Simulation summary

When the As_Bi defect in alpha-Bi₂Te₃ is calculated with r2SCAN+rVV10, the distance from the As atom to its nearest neighbour, Te (charge 0) is 2.77 Å and the displacement of the As atom from the lattice site (charge 0) is 0.05 Å.

When interstitial As in trigonal Te (P3121) is calculated with r2SCAN+rVV10, the distance from the As atom to its nearest neighbour, Te (charge +3) is 2.62 Å, the distance from the As atom to its nearest neighbour, Te (charge +1) is 2.55 Å, the distance from the As atom to its nearest neighbour, Te (charge 0) is 2.55 Å and the distance from the As atom to its nearest neighbour, Te (charge -1) is 2.55 Å.

We ran DD-RSH-CAM on As on Zn's site in ZnTe (F-43m) and found that its distance from the As atom to its nearest neighbour, Te (charge +1) is 2.69 Å, its displacement of the As atom from the lattice site (charge +1) is 0.16 Å, its distance from the As atom to its nearest neighbour, Te (charge 0) is 2.69 Å, its displacement of the As atom from the lattice site (charge 0) is 0.94 Å, its distance from the As atom to its nearest neighbour, Zn (charge -1) is 2.47 Å and its displacement of the As atom from the lattice site (charge -1) is 0.98 Å.